{"formula": "H/Si(100)-(2×1) with H-Si-Si-H dimers", "case": "etch step H2O2(g) → H2O (near the surface, with no covalent bond to it) + O (on a further Si and a further Si), with the surface's Si-Si parted (the first reaction of H2O2 near the Si-Si dimer bond of (*Si)2(*SiH)SiH; biaxially strained by -2%), simulation box with 1.14 nm² in-plane area", "xc": "rev-vdW-DF2//r2SCAN+rVV10", "remark": "not checked against measurements", "adsorption energy before reaction (negative if bound) [eV]": -0.22, "reaction energy (from the separated reactants to the product) [eV]": -5.07}
{"formula": "(101)-oriented alpha-cristobalite SiO2 with a silanol number of 4.9 OH/nm2 (all single silanols)", "case": "reaction O-H* + SiH3(NsBu2) → O-SiH2(NsBu2)* + H2 (first ligand exchange; NsBu2 = di-sec-butylamido), simulation box cross-sectional area: 1.63 nm2", "xc": "RPBE//r2SCAN+rVV10", "remark": "not checked against measurements", "adsorption energy before reaction (negative if bound) [eV]": 0.26, "reaction energy (from the separated reactants to the separated products) [eV]": -0.43, "reaction energy (from the separated reactants to the separated products, at the best site found) [eV]": -0.72, "reaction energy (from the separated reactants to the adsorbed products, before desorption) [eV]": -0.41, "desorption energy of the gaseous product [eV]": -0.02}
{"formula": "Br/Ge(100)-(2×1) with Br-Ge-Ge-Br dimers", "case": "etch step Br2(g) → Br (on a further Ge) + Br (on the site's neighbour Ge and the site's own Ge), with the surface's Ge-Ge (the named bond) parted (the first reaction of Br2 near the Ge-Ge back bond of (*Ge)2(*GeBr)GeBr), simulation box with 1.28 nm² in-plane area", "xc": "rev-vdW-DF2//r2SCAN+rVV10", "remark": "not checked against measurements", "adsorption energy before reaction (negative if bound) [eV]": -0.27, "reaction energy (from the separated reactants to the product) [eV]": -0.39}